* Y$_{3}$PSb$_{2}$(1 0 0) surface (space group #139), 4.2 Å film: PET-OMAD-S (machine-learned potential) γ$_{surf}$ 1.0 J/m2